First-principles data

When Be₂Zn₅Hg₃Te₁₀ (space group #6) is calculated with PET-OMAD-S (machine-learned potential), the vt (polycrystal) is 1.732 km/s and the Debye temperature from elastic constants is 188.8 K.

When Sc₆BiSb₃Te₂ (space group #5) is calculated with MACE-MPA-0 (machine-learned potential), the vt (polycrystal) is 2.572 km/s and the Debye temperature from elastic constants is 286.9 K.

When Zr₆C₃N (space group #5) is calculated with PET-OMat-S (machine-learned potential), the vt (polycrystal) is 4.089 km/s and the Debye temperature from elastic constants is 540.8 K.

When HfZrCoNi (space group #38) is calculated with PBEsol, the vt (polycrystal) is 1.946 km/s and the Debye temperature from elastic constants is 261.6 K.

When Cd₅Hg₇S₁₀Se₂ (space group #6) is calculated with Stillinger-Weber (force field), the vt (polycrystal) is 2.102 km/s and the Debye temperature from elastic constants is 237.5 K.

When CdHgZn2S3Se (space group Cm) is calculated with MACE-MPA-0 (machine-learned potential), the vt (polycrystal) is 1.959 km/s and the Debye temperature from elastic constants is 226.2 K.

When Ni7LiCu4 (space group Pmm2) is calculated with MACE-MPA-0 (machine-learned potential), the vt (polycrystal) is 2.771 km/s and the Debye temperature from elastic constants is 410.8 K.

When La₂NiPdZn (space group #8) is calculated with r²SCAN, the vt (polycrystal) is 1.617 km/s and the Debye temperature from elastic constants is 194.8 K.

We ran PBEsol on ordered AlP₀.₂₅As₀.₇₅ (space group #156) and found that its vt (polycrystal) is 3.409 km/s and its Debye temperature from elastic constants is 402.1 K.

We ran MACE-MPA-0+D3(BJ) (machine-learned potential) on Cu₃VSeS₃ (space group #160) and found that its vt (polycrystal) is 2.606 km/s and its Debye temperature from elastic constants is 321.1 K.

We ran PET-OMat-S (machine-learned potential) on Sc₄CBiPb (space group #63) and found that its vt (polycrystal) is 2.456 km/s and its Debye temperature from elastic constants is 290.0 K.

When Ti₆MoWFe₄ (space group #139) is calculated with MACE-MPA-0 (machine-learned potential), the vt (polycrystal) is 2.932 km/s and the Debye temperature from elastic constants is 405.9 K.

When Mg₃RuPd₂InGe₂ (space group #38) is calculated with r²SCAN, the vt (polycrystal) is 2.337 km/s and the Debye temperature from elastic constants is 304.6 K.

When ordered FeSi₀.₇₅Ge₀.₂₅ (space group #229) is calculated with MACE-MPA-0 (machine-learned potential), the vt (polycrystal) is 4.232 km/s and the Debye temperature from elastic constants is 642.5 K.

When CdHg3SSe3 (space group Amm2) is calculated with PBEsol, the vt (polycrystal) is 1.405 km/s and the Debye temperature from elastic constants is 155.6 K.

We ran HSE06 on Zr₄Au₄AlGa₃ (space group #215) and found that its vt (polycrystal) is 2.513 km/s and its Debye temperature from elastic constants is 305.5 K.